Simulation summary

an O vacancy with added NH near the interface of amorphous HfO2 on amorphous In2O3, 1.3 Å into the amorphous In2O3 from interface 1
functional: r²SCAN
remark: one site in one model; shallow levels aren't counted; the passivant doesn't stay bonded at the defect; includes a wider rearrangement of the stack
stable charge with the Fermi level at the VBM of amorphous In2O3: 4 e
stable charge with the Fermi level at the CBM of amorphous In2O3: 0.00 e